[PBEsol] LaLuGa2O6 [#123]: heat of formation = -2.51 eV/atom
[GFN1-xTB (tight binding)] Ga3Al3P4As2 [#25]: average volume per atom = 22.1 A^3/atom